In2GaAs2Sb (space group P3m1) | MACE-MPA-0 (machine-learned potential) | energy of formation -0.18 eV/atom